First-principles data

With r2SCAN+rVV10//rev-vdW-DF2, we obtain for Al(CH3)3 adsorbed on Al-terminated Al3Ta(110) precovered with 5.7 I per nm² (1.4 nm² cell) (remark: the same calculation in rev-vdW-DF2 missed its lab check on clean surfaces; the layer rearranges into a higher form than its reference, and a lower one may exist; it may split as it lands; an adsorbed state may be short-lived; it binds differently on the clean surface) a change in adsorbate binding energy from the clean surface (positive = weakened, negative = strengthened) of 0.61 eV.

With PBEsol at r2SCAN's lattice, we obtain for the F-P pair (F_O–P_Si) in hafnon (HfSiO4) (charge -4, C1 symmetry, local vibrational mode: the 2nd highest of 3, mostly of atoms other than the defect's P and F, in a phonon gap) (remark: its lab check passed, but had no case like this; may lie within the host's longitudinal optical band) a harmonic frequency ω of 691 cm⁻¹.

Calculations on Ca on Al's site next to F on O's site in α-Al2O3 (space group R-3c) (charge +1, spin 1/2, about C1 symmetry, nucleus: O with 4 Al at 1.87 to 2.17 Å and 1 O at 2.12 Å, with the most spin) with PBEsol on HSE06 geometries yield a ¹⁷O isotropic hyperfine coupling constant of -35.5 MHz, an electron–nuclear dipolar coupling constant T for ¹⁷O (A∥ = A_iso + 2T) of -62.4 MHz, a nuclear quadrupole coupling constant of ¹⁷O of -5.95 MHz and a Voronoi atomic spin population ρ of 0.388 electrons.

With rev-vdW-DF2, we obtain for the reaction Mo(C6H6)2* → Mo(cyclo[CCHCHCHCHCH])(C6H6)* + H* on Si-terminated tetragonal MoSi2(112) precovered with 1.2 C6H6 per nm² (1.65 nm² of surface per periodic cell) a transition-state C–H bond length for the bond being broken of 1.21 Å, a magnitude of the TS imaginary frequency with the slab atoms held fixed of 24 cm⁻¹, a Q_ads^TS (Bader, net) of 0.03 e and an E_ZPE(TS) − E_ZPE(IS) of -0.09 eV.

Calculations on a bilayer of α-In2Se3-type In2S3 (fourfold side up) on α-In2Se3-type In2S3 (fourfold side down) in AbBcA BaCcB stacking (under a vertical pressure of 1 GPa, sites lettered from the bottom, anions in capitals) with optB86b-vdW (remark: not checked against measurements; a layer's own planes slip at some shifts, so it may keep its form only by symmetry) yield a valence band edge E_v relative to the vacuum above the top surface of -5.495 eV and a conduction band edge E_c relative to the vacuum level on the upper side of -4.649 eV.

With DFT-HSE06, we obtain for In on As's site near the interface of HfO2 on In-terminated InAs(001) (8.2 Å into the InAs from interface 1, the upper cation-terminated (001) face of InAs against HfO2, at a site bonded to 4 In, Fermi level at the VBM of InAs, against tetragonal In and grey As) (remark: one site in one model; not converged with the cell's size; a hybrid's energy for a metal is a doubtful reference; not checked against measurements) a formation energy, charge state +2 of 2.35 eV.

With r2SCAN+rVV10, we obtain for BCl3 adsorbed on a β-Si3N4(10-10) surface terminated with 4.5 NH2 nm⁻² and 4.5 NH nm⁻² (molecularly adsorbed at 0.76 per nm²) an adsorbate charge state from Bader charge analysis (net charge, electron gain negative) of -0.08 e and a vacuum level shift ΔE_vac due to adsorption of 0.88 eV.

With transition-state theory on RPBE//r2SCAN+rVV10, we obtain for the reaction C3H8(g) → CH(CH3)2* + H* (dissociative adsorption; CH(CH3)2 goes to the Al atom and H to the N atom) at two bonded surface atoms (bare Al and bare N) on clean AlN(10-10) (1.23 nm² cell) (remark: r2SCAN+rVV10 missed its lab check on barriers) a log10(rate/s⁻¹) per free site from the gas at 1 Torr, 1100 °C of -1.8, a log10(rate/s⁻¹) per free site from the gas at 1 Torr, 1350 °C of -1.1 and a log10(rate/s⁻¹) per free site from the gas at 1 Torr, 1600 °C of -0.5.

With RPBE//rev-vdW-DF2, we obtain for the reaction SiH3CH3* → CH3* + SiH3* on Si-terminated IrSi(011) (axes b < a < c) precovered with 5.1 F per nm² (1.57 nm² of surface per periodic cell) (remark: it may split as it lands; the barrier may be too high, as the path starts above the reactants' lowest state; the surface itself rearranges; the layer rearranges into a higher form than its reference, and a lower one may exist) an E_TS − E_IS, with the adsorbed reactant as initial state of 3.33 eV.

With B3LYP-D4/C-PCM with no outer waters, we obtain for [Cr(C2H6NO)(H2O)4]²⁺(aq) (octahedral, quartet, ligand bound by 1 alcohol O and 1 amine N; ligand, in any protonation state: ethanolamine) a highest ν_harm of 3802 cm⁻¹.

With RPBE//rev-vdW-DF2, we obtain for N* on Al/Co-terminated CoAl(110) bearing 4.4 N* per nm² (0.91 nm² of surface per periodic cell) (remark: the same calculation in rev-vdW-DF2 missed its lab check on clean surfaces; the program warned about an electronic state; the layer rearranges into a higher form than its reference, and a lower one may exist) a formation energy (reference species: NH3(g), H2(g)) of 1.26 eV and a change in adsorbate binding energy from the clean surface (positive = weakened, negative = strengthened) of 0.65 eV.

With DFT-r2SCAN, we obtain for the Be-S pair (Be_Ga–S_O) in beta-Ga2O3 (space group C2/m) (+1 charge state, on 4-fold gallium and 3-fold oxygen sites, in C1 symmetry) an interatomic distance d_Be–O from the defect Be, averaged over 3 adjacent O atoms of 1.622 Å, a length of the defect's S-O bond of 1.713 Å and a total spin moment m_spin of 0 μB.

Calculations on the reaction Si-O + NH3 → Si-NH2 + H-O of one molecule with one Si-O bond in non-crystalline Y2Si2O7 (at one 1.61 Å bond of the attacked SiO4 unit, selected for low transition-state energy, the leaving O bound to 1 Si and 2 Y at 120° and 130° from the bond) with r2SCAN+rVV10 (remark: a learned potential made the glass; the attacked bond doesn't fully break) yield a computed supercell band gap at Γ in the product state of 4.89 eV.

Calculations on an H atom (neighbours Zn at 1.66 Å (which has 4 O), In at 1.93 Å (5 O); nearest O at 2.39 and 2.48 Å) at an O vacancy with one H 3.0 Å away (charge -1; as H on metal; the missing O was bonded to 1 In, 1 Ga and 1 Zn; the metals nearest to the vacant site are Zn at 1.6 Å, In at 2.0 Å, Ga at 2.5 Å, Zn at 3.1 Å and Zn at 3.5 Å) in amorphous InGaZnO4 (cooled at 270 K/ps) with DFT-r2SCAN (remark: such values missed their lab check, which had only other elements; a learned potential made the glass; it may ionize in a larger cell; metals trap two of the electrons, and in HSE06 such forms are almost never as stable as charge +1; includes a lasting rearrangement of the glass) yield a ²H quadrupole coupling constant C_Q of -0.039 MHz and an asymmetry parameter of the nuclear quadrupole interaction of 0.59.

With rev-vdW-DF2, we obtain for the reaction HfCp(NH)* → Hf(NH)* + (Cp)* on Hf/N-terminated HfN(100) (remark: this method missed its lab check) an E_TS − E_IS, with the adsorbed reactant as initial state of 1.59 eV.

With DFT-HSE06, we obtain for Na on Al's site in GaAl3P4 (space group P-43m) (an ordered alloy) a zero-phonon line energy E_ZPL for capture of an electron by the defect with charge -1 of 1.22 eV, a Franck–Condon relaxation energy on electron trapping by the -1 charge state of 0.33 eV, an average phonon energy for electron capture in charge state -1 of 35 meV, a lower bound to the Huang-Rhys S factor for electron capture at a centre in charge state -1 of 9.4, a classical barrier for electron capture by multiphonon emission at a center of charge -1 of 0.61 eV and a luminescence peak if a centre of charge -1 captures an electron radiatively of 0.90 eV.

With optB88-vdW//rev-vdW-DF2, we obtain for the reaction Ni(CH2CHCH2)Cp(g) + (CH3)2NNH2(g) → Ni(s) + 8/3 CH3CHCH2(g) + 2 HCN(g) (remark: this method missed its lab check, putting depositions too far uphill) a reaction energy (electronic) of 0.49 eV, a thermodynamic driving force as ΔG of reaction at 200 °C, each gas at 1 bar of -2.04 eV, a thermodynamic driving force as ΔG of reaction at 300 °C, each gas at 1 bar of -2.52 eV and a thermodynamic driving force as ΔG of reaction at 400 °C, each gas at 1 bar of -3.00 eV.

With HSE06 on r2SCAN geometries, we obtain for an In atom (bonded to 6 O; 3.07 Å from the defect) at an O vacancy holding one H (charge -1; as H on metal; the missing O was bonded to 2 In and 1 Ga; nearest metals Ga at 1.7 Å, In at 1.8 Å, In at 2.2 Å, Ga at 3.1 Å and Ga at 3.4 Å) in amorphous In-Ga-Zn oxide (In:Ga:Zn = 3:2:1) (remark: such values missed their lab check, which had only other elements; a learned potential made the glass; it may ionize in a larger cell; metals trap two of the electrons, and in HSE06 such forms are almost never as stable as charge +1) a ¹¹⁵In NMR quadrupolar coupling parameter C_Q of -171 MHz.

With HSE06 on r2SCAN geometries, we obtain for a Ga atom (bonded to 4 O; 2.92 Å from the defect) at interstitial H (charge +1; as a hydroxyl; nearest metals Zn at 2.3 Å, In at 2.4 Å, Ga at 2.6 Å, In at 2.6 Å and Ga at 2.8 Å) in amorphous InGaZnO_x (In/Ga/Zn molar ratio 1/2/1) (remark: such values missed their lab check; a learned potential made the glass) a ⁷¹Ga QCC (C_Q) of 15.0 MHz.

With r2SCAN + one-dimensional multiphonon theory with HSE06 coupling, we obtain for a F substitutional on As in zinc-blende GaAs (M_tot = 1 μ_B at q = +1, M_tot = 0 μ_B at q = 0) (remark: one charge is never the lowest (negative U); it has rearranged away from the named sites; one vibration describes it poorly; such values missed their lab check badly, and real capture can be far faster) a hole trapping cross-section at room temperature, direct multiphonon mechanism, trap charge 0 before capture of 9.1e-18 cm².

Calculations on the C-C pair (C_P–C_P) in ZB InP (charge +1, spin 1/2, about Cs symmetry, nucleus: In with 3 P at 2.56 to 2.63 Å and 1 In at 3.08 Å, 4.02 Å from the atom with the most spin) with DD-PBE0 on HSE06 geometries (remark: this charge is never the stable one) yield a Voronoi atomic spin population ρ of 0.064 electrons.

With ωB97M-V//ωB97X-D3(BJ), we obtain for the gas-phase ion-pair formation e⁻ + Se(NMe2)2 → Se(NMe2)⁻ + NMe2⁺ (rearranged) + e⁻ (remark: not checked against measurements) a thermochemical threshold at 0 K of 6.13 eV.

With DFT-r2SCAN, we obtain for the recoil ejection of W from the surface of Cl/W(110) at a coverage of 4.7 atoms/nm² (W pushed directly away from the surface along its normal, 10 W-W and 2 W-Cl bonds holding it, 1.83 Å beneath the uppermost atom, 0.85 nm² cell at 0 K) (remark: this method missed its lab check on differences between elements' cohesive energies; the free atom's calculated spin isn't the real one's) a frozen-geometry removal energy E_rem of neutral W of 9.29 eV.

With r2SCAN+rVV10, we obtain for MoS2 (space group P6_3/mmc) (2H, uniaxial tensile stress along [0001]) a minimum eigenvalue of the acoustic tensor at 8.8% tensile strain of 2.7 GPa.